At the DFT (LDA) level, Ga2NP (P3m1) shows a DOS near EF (about ±0.4 eV) of 0.079 states/eV per atom. According to optB86b-vdW, TiHfSiGe (Pmmm) (SL with (m, n) = (1, 1)) has a V/N of 16.8 Å³/atom. At the DFT (LDA) level, a two-dimensional crystal of SnS2 (bilayer, 180° twist, S on top of S) shows an electron affinity of 5.51 eV. According to DFT (LDA), SnGe3S2Te2 (Pm) has a calculated energy band gap of 0.32 eV.